ωB97X-D3(BJ) run on product adduct in the gas-phase ligand-exchange reaction of SiH2(OCH3)2 with AlH3 to give SiH3OCH3 and AlH2(CH3O), calculated as a singlet finished: d(Al–O) for the bond formed by the reaction = 1.80 Å, Al–O Mayer BO (bond made in the reaction) = 0.71